At the DFT-PBE level, tetragonal HfV₂H₄ (hafnium vanadium hydride) [I4₁/a] shows a V/N of 8.2 Å3/atom.